Q: What does HLE17 give for orthorhombic ordered In0.25Ga0.25Al0.5Sb (space group Amm2) (remark: doubtful: the gap is so narrow that the bands may be inverted)?
A: The electron effective mass m* is 0.03 mₑ.

Task: estimate the DFT-PBEsol result for rhombohedral Mg4Cd3S6Se (space group R3m).
Answer: C13 39.73 GPa, C33 90.98 GPa, C44 14.69 GPa, isotropic Poisson ratio (VRH) 0.363, polycrystalline longitudinal elastic wave velocity v_l 4.795 km/s and polycrystalline transverse sound velocity 2.223 km/s